DFT-HSE06 run on lithium actinium rhodium oxide (LiAc2RhO6) (C2/m) finished: calculated E_g (direct) = 1.17 eV